First-principles data

[DFT-PBEsol] Ga3AsP2 (P4mm): density of states within about 0.4 eV of the Fermi energy = 0.361 states/eV per atom
[DFT-PBEsol] Li2ZnGe (F-43m): density of states within about 0.4 eV of the Fermi energy = 0.065 states/eV per atom
[DFT-r2SCAN] MoAl5 (P6322), point defect Pb_Al (site 1 of 3), 1 out of 30: density of states within about 0.4 eV of the Fermi energy = 0.197 states/eV per atom
[DFT-r2SCAN] Cr5P4I4 (P3m1), point defect Te_I (3-fold site), 1 out of 8: density of states within about 0.4 eV of the Fermi energy = 0.267 states/eV per atom, spin polarisation near the Fermi level = 60.09 %, net spin magnetization integrated over the cell = 26.36 μ_B, largest local magnetic moment (spin contribution) = 2.752 μ_B
[r2SCAN+rVV10] BaSrRhO4 (I4mm): density of states within about 0.4 eV of the Fermi energy = 0.382 states/eV per atom, spin polarisation near the Fermi level = -57.78 %, largest local magnetic moment (spin contribution) = 0.631 μ_B
[DFT (LDA)] LiTi3S6 (P-3m1), point defect Li_S (q = 0) (site 3 of 3), 40-atom simulation cell: density of states within about 0.4 eV of the Fermi energy = 0.452 states/eV per atom
[r2SCAN+SOC] LuThAl6 (P-6m2): density of states within about 0.4 eV of the Fermi energy = 0.284 states/eV per atom
[WC] ZrCo6Si5Ge (P6mm) (remark: doubtful: the average over energy may be far from the value at the Fermi level itself, and can even change the other way): density of states within about 0.4 eV of the Fermi energy = 0.649 states/eV per atom
[DFT-PBEsol] VN (P63/mmc), point defect Al_V, 1 out of 18: density of states within about 0.4 eV of the Fermi energy = 0.547 states/eV per atom
[r2SCAN+SOC] ZrTiSi4 (Amm2): density of states within about 0.4 eV of the Fermi energy = 0.252 states/eV per atom
[revPBE] Si11C (Cm), point defect V_Si (q = 0) (site 2 of 11), 36-atom simulation cell: density of states within about 0.4 eV of the Fermi energy = 0.138 states/eV per atom
[r2SCAN+D3(BJ)] Ta2Se (P4/nmm): density of states within about 0.4 eV of the Fermi energy = 0.512 states/eV per atom
[PW91] Mg17La2 (P63/mmc), point defect V_La (q = 0) (18-fold site), 38-atom simulation cell: density of states within about 0.4 eV of the Fermi energy = 0.460 states/eV per atom
[DFT-PBE] ReO3 (P6322), point defect Nb_Re, biaxial ε_∥ = +1.5% on (0001), doping level 1/6: density of states within about 0.4 eV of the Fermi energy = 0.251 states/eV per atom
[DFT-PBE] PdNi (R-3m), Al substituting for Ni, 6.25% Al: density of states within about 0.4 eV of the Fermi energy = 1.328 states/eV per atom, spin polarisation near the Fermi level = -57.12 %, largest local magnetic moment (spin contribution) = 0.808 μ_B
[DFT-PBE] Co4Mn3WP4 (Pm): density of states within about 0.4 eV of the Fermi energy = 0.575 states/eV per atom, spin polarisation near the Fermi level = -9.46 %, largest local magnetic moment (spin contribution) = 2.917 μ_B, formation energy referenced to the Pnma phases of CoWP and CoMnP = 12.21 meV/atom
[TPSS] TiMoAl6 (C2/m), point defect Mo_Al (q = 0) (next to 8 Al, 1 Mo and 3 Ti), 24-atom simulation cell: density of states within about 0.4 eV of the Fermi energy = 0.447 states/eV per atom
[r2SCAN+rVV10] Nb4S3Se5 (P3m1) (remark: doubtful): density of states within about 0.4 eV of the Fermi energy = 0.689 states/eV per atom
[DFT-PBE] W6Cr7 (R-3m): density of states within about 0.4 eV of the Fermi energy = 1.064 states/eV per atom, G_Hill = 101.8 GPa, Young's modulus (Voigt–Reuss–Hill average) = 272.6 GPa, elastic stiffness coefficient c11 = 423.1 GPa, elastic stiffness coefficient c12 = 242.9 GPa, elastic stiffness coefficient c13 = 186.1 GPa
[DFT-PBE] InGaPSb (P3m1): density of states within about 0.4 eV of the Fermi energy = 0.177 states/eV per atom
[DFT-PBEsol] HfTaZr2Ti4Si8 (Cm): density of states within about 0.4 eV of the Fermi energy = 0.372 states/eV per atom, formation energy referenced to the Pm phases of HfZrTi2Si4 and TaZrTi2Si4 = -1.367 meV/atom
[vdW-DF-cx] Fe2O3 (R-3c): density of states within about 0.4 eV of the Fermi energy = 0.729 states/eV per atom, spin polarisation near the Fermi level = -80.96 %, largest local magnetic moment (spin contribution) = 0.938 μ_B [experiment: Fe2O3 (α, corundum, R-3c): ordered moment = 5 μB (for Fe)]
[DFT-r2SCAN] Pt4S3Se5 (P3m1), point defect Cl_S (site 1 of 3), 1 out of 9: density of states within about 0.4 eV of the Fermi energy = 0.240 states/eV per atom
[DFT-PBE] TaMoSe3Te (P3m1) (remark: doubtful): density of states within about 0.4 eV of the Fermi energy = 0.457 states/eV per atom
[PW91] Ge5Si2C (P3m1), neutral C-on-Si antisite (next to 4 Ge), under -0.5% of biaxial strain in the (0001) plane (on the ordered crystal's own axes), 32-atom cell: density of states within about 0.4 eV of the Fermi energy = 0.122 states/eV per atom
[DFT-PBEsol] YPdAl (P31m), point defect V_Pd (q = 0) (next to 3 Al and 6 Y), 27-atom simulation cell: density of states within about 0.4 eV of the Fermi energy = 0.687 states/eV per atom
[DFT-r2SCAN] TiNbW2Al12 (I4/mmm), point defect Nb_W (q = 0), 32-atom simulation cell: density of states within about 0.4 eV of the Fermi energy = 0.213 states/eV per atom
[DFT-PBEsol] δ-WN (P-6m2): density of states within about 0.4 eV of the Fermi energy = 0.506 states/eV per atom
[PW91] Y2BNBr2, 2D sheet: density of states within about 0.4 eV of the Fermi energy = 0.297 states/eV per atom
[optB88-vdW] ZrTaB2 (R-3m), point defect Cl_B, 12.5% Cl doping: density of states within about 0.4 eV of the Fermi energy = 0.320 states/eV per atom
[r2SCAN+SOC] HfZrN2 (C2/m), point defect C_N (next to 3 Hf and 3 Zr), 25% C doping: density of states within about 0.4 eV of the Fermi energy = 0.270 states/eV per atom
[DFT-PBE] CoNi2Al3 (P-3m1): density of states within about 0.4 eV of the Fermi energy = 0.612 states/eV per atom, basal-plane Drude plasma energy ħω_p = 5.434 eV, orientation-averaged ρλ product = 8.256 10⁻¹⁶ Ω m², in-plane ρ_0 × λ (⊥ c) = 8.290 10⁻¹⁶ Ω m², ρ_0λ along c = 8.190 10⁻¹⁶ Ω m², formation energy referenced to the Pm-3m phases of NiAl and CoAl = 23.51 meV/atom